Ag3GeS4 (space group I-42m), P on the S site, sublattice concentration 1/16 by DFT (PBEsol) => density of states within about 0.4 eV of the Fermi level 0.490 states/eV per atom
NbNi4Al5 (space group P4/mmm) by DFT (PBEsol) => bulk modulus 169 GPa